At the DFT (LDA) level, the (010) surface of YS2 [C2/m] (8.5 Å film) shows an electron affinity of 3.46 eV.
According to DFT (r2SCAN), a sheet of SbSeCl (remark: doubtful) has an electron affinity of 4.47 eV.
According to DFT-PBEsol, K₂AgAuS₂(010) [No. 12] (9.5 Å film) has an electron affinity of 2.47 eV.
According to HISS, ordered Mg₀.₂₅Cd₀.₂₅Zn₀.₅Se(010) [No. 8] (10.3 Å film) has an electron affinity of 3.56 eV.
According to hybrid DFT (HSE06), lithium gallium oxide(110) [No. 122] (7.9 Å film) has an electron affinity of 2.94 eV.
At the MS2 level, a (101̄0) thin film of cadmium selenide (about 11 Å thick, with S for the outermost Se) shows an electron affinity of 4.40 eV.
At the optB88-vdW level, CaMgSi₂P₄(100) [No. 82] (12.6 Å film) shows an electron affinity of 4.63 eV.
At the DFT (r2SCAN) level, Cd₂HgSSe₂(112̄0) [No. 156] (10.6 Å film) shows an electron affinity of 4.55 eV.
At the HISS level, a (112̄0) thin film of BaAlSnH (about 11 Å thick (on the ordered crystal's own axes), with F for the outermost H) shows an electron affinity of 3.26 eV.
According to N12-SX, a sheet of InSbSe3 [P3m1] (2 layers) (remark: doubtful) has an electron affinity of 4.11 eV.
At the rev-vdW-DF2 level, a two-dimensional crystal of LuH₂Br [No. 166] (2 layers) shows an electron affinity of 3.35 eV.
At the r2SCAN-L level, the (010) surface of Cu2CdSiS3Se [Cm] (15.5 Å film) shows an electron affinity of 4.21 eV.
At the HISS level, the (010) surface of Ge3Se2Te [P21/m] (4.0 Å film) shows an electron affinity of 3.56 eV.
According to hybrid DFT (HSE06), the (001) surface of YAgS2 [P-421m] (8.2 Å film) has an electron affinity of 3.09 eV.
According to hybrid DFT (HSE06), Rb₂K₂CdP₂(112̄0) [No. 166] (11.6 Å film) has an electron affinity of 1.85 eV.
At the DFT (LDA) level, the (100) surface of BeZnS2 [Pna21] (9.3 Å film) shows an electron affinity of 3.39 eV.